Formula  Space group  Case  Functional  Remark  Result
trigonal CdMgTe2  P3m1  (11-20) face, 4.6 Å thick film  GGA-PBEsol  -  ionisation energy 5.81 eV
TiW  P21/m  (001) surface, 5.1 Å film  GGA-PBEsol  -  N(E) within ~0.2 eV of EF 1.947 states/eV per atom
rhombohedral Ge2TeSe  R3m  -  GGA-PBE  doubtful: it includes the strain energy of another functional's geometry  formation energy from the elements -0.16 eV/atom
cubic Na2SbNbO6  Fm-3m  -  r²SCAN  doubtful: it includes the strain energy of another functional's geometry  formation energy from the elements -2.24 eV/atom
FeGa2S4  -  Cu(Fe) defect in a sheet, 1 out of 4  GGA-PBEsol  -  work function φ 4.40 eV
monoclinic WMo2SnTe8  Pm  2D sheet, 1-layer  PBE+D3(BJ)  -  N(E) within ~0.2 eV of EF 0.446 states/eV per atom
Co2NiSi6  P-3m1  Zn substituting for Ni, 1 in 4  GGA-PBEsol  -  lattice parameter a 3.785 Å; unit-cell edge length c 9.292 Å; mean dopant–neighbour distance over the 8 closest atoms 2.448 Å; ΔV_atom/V_atom 1.672 %
CrSiS3  -  2D sheet  HSE  not the ground state  net spin moment 0.60 Bohr magnetons per atom